Relaxed structures from a DFT study of Mg on Si's site next to N on C's site in SiC (P63mc); 4H polytype, on the hexagonal site of C and the quasi-cubic site of Si

They can include metastable forms, forms that only their symmetry keeps from distorting, and reference structures, such as a clean host or a free molecule. Many lattices were held, and may come from another functional. Learned potentials proposed many of the starting structures, and made any amorphous part.

A supercell with the defect (79 C, 1 Mg, 1 N and 79 Si atoms, net moment 1 μB), relaxed in HSE06:
160
Lattice="-6.1558 10.6622 0 7.6948 -2.6655 -10.0772 -12.3116 -5.3311 0" pbc="T T T"
Si -1.553 -2.657 -10.075
Si -6.162 -0.01 -10.073
Si -3.076 0.003 -10.074
Si 0.009 0.002 -10.074
Si -4.644 2.645 -10.055
Si -1.497 2.649 -10.06
C -6.155 -5.328 -8.185
C -3.078 -5.327 -8.187
C -7.694 -2.668 -8.185
C -4.618 -2.663 -8.186
C -1.542 -2.664 -8.186
C 1.539 -2.687 -8.215
C 4.618 -2.672 -8.191
C -9.227 0 -8.186
C -6.156 -0.002 -8.183
C -3.078 0.003 -8.185
C 0.004 -0.002 -8.188
C 3.079 -0.008 -8.192
C -10.77 2.666 -8.189
C -7.69 2.669 -8.191
C -4.621 2.665 -8.178
C -1.531 2.665 -8.181
C 1.543 2.664 -8.188
C -6.142 5.341 -8.213
C 0.003 5.33 -8.189
C -3.084 5.315 -8.037
Si -4.618 -6.222 -7.561
Si -6.156 -3.554 -7.555
Si -3.083 -3.55 -7.554
Si 0 -3.555 -7.561
Si -7.697 -0.891 -7.556
Si -4.617 -0.889 -7.553
Si -1.538 -0.886 -7.557
Si 1.541 -0.901 -7.568
Si 4.617 -0.899 -7.564
Si -9.234 1.778 -7.561
Si -6.157 1.775 -7.553
Si -3.076 1.782 -7.556
Si 0.004 1.776 -7.553
Si 3.077 1.772 -7.56
Si -7.689 4.448 -7.57
Si 1.537 4.445 -7.561
Si -3.073 7.082 -7.551
Si -0.002 7.103 -7.561
Si -4.604 4.448 -7.536
Si -1.549 4.451 -7.544
C -7.697 -6.222 -5.668
C -9.236 -3.557 -5.662
C -6.157 -3.551 -5.656
C -3.085 -3.548 -5.655
C -10.771 -0.889 -5.663
C -7.697 -0.89 -5.66
C -4.619 -0.888 -5.655
C -1.539 -0.888 -5.666
C 1.537 -0.895 -5.67
C -12.312 1.776 -5.661
C -9.234 1.779 -5.664
C -6.159 1.773 -5.659
C -3.078 1.783 -5.664
C 0.001 1.773 -5.66
C -10.773 4.443 -5.666
C -7.691 4.445 -5.675
C -6.152 7.104 -5.67
C -4.637 4.431 -5.639
C -1.524 4.434 -5.642
C -3.079 7.12 -5.649
Si -6.161 -5.334 -5.053
Si -9.229 5.331 -5.054
Si -3.078 5.328 -5.052
Si -7.699 -2.665 -5.043
Si -4.623 -2.659 -5.022
Si -1.532 -2.667 -5.045
Si -12.309 -0.001 -5.035
Si -9.236 0.002 -5.043
Si -6.159 0.001 -5.041
Si -3.075 0.008 -5.044
Si 0.001 -0.003 -5.04
Si 3.077 -0.005 -5.045
Si -10.775 2.666 -5.043
Si -7.695 2.67 -5.045
Si -4.619 2.664 -5.032
Si -1.535 2.667 -5.033
Si 1.537 2.666 -5.042
Si -6.156 5.33 -5.033
Si -4.613 7.995 -5.035
Si -1.54 7.997 -5.038
C -9.235 -5.332 -3.151
C -10.778 -2.666 -3.151
C -9.238 0.004 -3.151
C -3.076 0.008 -3.167
C -7.694 2.67 -3.155
C -12.321 5.325 -3.166
C -9.222 5.329 -3.169
C -3.077 5.328 -3.152
C -7.684 7.99 -3.168
C -7.705 -2.663 -3.146
C -4.632 -2.652 -3.096
C -12.309 0.003 -3.144
C -6.162 0.003 -3.145
C 0.001 -0.003 -3.149
C -13.848 2.664 -3.147
C -10.772 2.669 -3.149
C -4.617 2.659 -3.143
C -1.538 2.664 -3.146
C -6.155 5.331 -3.145
C -4.614 7.996 -3.147
Si -10.769 6.194 -2.558
Si -10.775 -4.443 -2.521
Si -7.696 -4.444 -2.531
Si -12.315 -1.774 -2.519
Si -9.25 -1.771 -2.524
Si -6.195 -1.755 -2.526
Si -3.038 -1.759 -2.51
Si -13.852 0.886 -2.521
Si -10.776 0.894 -2.519
Si -7.703 0.899 -2.526
Si -4.609 0.884 -2.525
Si -1.537 0.89 -2.515
Si -15.386 3.552 -2.52
Si -12.313 3.552 -2.523
Si -9.231 3.557 -2.526
Si -6.152 3.555 -2.52
Si -3.076 3.552 -2.521
Si -7.688 6.224 -2.523
Si -4.611 6.219 -2.52
Si -6.151 8.882 -2.514
N -6.349 -1.674 -0.709
C -10.767 5.968 -0.706
C -9.069 8.965 -0.695
C -10.767 -4.435 -0.624
C -12.312 -1.766 -0.622
C -9.256 -1.766 -0.626
C -13.853 0.884 -0.622
C -10.777 0.897 -0.622
C -7.708 0.899 -0.628
C -4.625 0.856 -0.63
C -1.523 0.916 -0.62
C -12.317 3.54 -0.624
C -9.222 3.539 -0.626
C -3.081 3.546 -0.622
C -15.371 3.564 -0.623
C -6.149 3.551 -0.623
C -7.681 6.221 -0.626
C -4.607 6.222 -0.622
C -13.834 6.251 -0.631
C -6.115 8.883 -0.62
Si -13.847 -2.658 0
Si -10.787 -2.662 0
Si -7.728 -2.637 -0.019
Si -12.315 0.004 0
Si -6.185 0.011 -0.02
Si -3.05 -0.013 -0.011
Si 0.003 -0.002 -0.004
Si -4.618 2.649 -0.004
Si -16.911 2.669 0
Si -15.387 5.341 -0.002
Si -6.146 5.332 -0.002
Si -3.08 5.323 0
Mg -10.793 8.042 -0.037
Si -7.678 8.015 -0.011
